Calculated properties

According to HSE06, Pd2CuGa (P4/mmm) has a density of states within about 0.2 eV of the Fermi level of 0.153 states/eV per atom and a mean Fermi velocity of 7.314 10⁵ m/s.
According to rMS-RPBEl, YCrNi4 (F-43m) has a density of states within about 0.2 eV of the Fermi level of 0.913 states/eV per atom, a spin polarisation near the Fermi level of -21.46 % and a largest spin moment on one atom of 3.705 μB.
According to PBEsol, Pt2In3 (P-3m1) (-4.5% uniaxial strain along [0001]) has a density of states within about 0.2 eV of the Fermi level of 0.231 states/eV per atom and a uniaxial stress, positive in tension of -8.870 GPa.
According to LDA+U, NiMoO3 (R-3) (remark: doubtful) has a density of states within about 0.2 eV of the Fermi level of 0.351 states/eV per atom, a spin polarisation near the Fermi level of 50.94 % and a largest spin moment on one atom of 1.579 μB.
According to HSE06, Pb2TaO4 (I4/mmm) (at the lattice parameters of Ba2TaO4) has a density of states within about 0.2 eV of the Fermi level of 0.387 states/eV per atom.
At the PBEsol level, CoSn2 (I4/mcm) (uniaxially strained by +1% along [100]) shows a density of states within about 0.2 eV of the Fermi level of 0.492 states/eV per atom, an energy relative to the unstrained cell of 1.028 meV/atom and a uniaxial stress, positive in tension of 1.984 GPa.
At the HSEsol+SOC level, Lu2SiSe (R-3m) (at the lattice parameters of Sc2SiSe) shows a density of states within about 0.2 eV of the Fermi level of 0.193 states/eV per atom and a mean Fermi velocity of 6.253 10⁵ m/s.
According to LDA, NiAl3 (P63/mmc) (at the lattice parameters of IrAl3) has a density of states within about 0.2 eV of the Fermi level of 0.540 states/eV per atom.
According to HSE06, BaTiP2 (R-3m) (at the lattice parameters of BaHfP2) has a density of states within about 0.2 eV of the Fermi level of 0.123 states/eV per atom, a shear modulus (Hill average) of 38.01 GPa, a Young's modulus (Hill average) of 92.33 GPa, an elastic constant C11 of 96.38 GPa, an elastic constant C12 of 26.04 GPa and an elastic constant C13 of 30.30 GPa.
According to r²SCAN+rVV10, SrLuFe2O5 (P4/mmm) has a density of states within about 0.2 eV of the Fermi level of 0.236 states/eV per atom, a spin polarisation near the Fermi level of -61.07 % and a largest spin moment on one atom of 3.612 μB.
At the MS-PBEl level, LuZnSn2 (P4/nmm) shows a density of states within about 0.2 eV of the Fermi level of 0.396 states/eV per atom.
According to LDA, Hf3SSe3Te2 (Cm) (-0.75% uniaxial strain along [010]) has a density of states within about 0.2 eV of the Fermi level of 0.115 states/eV per atom.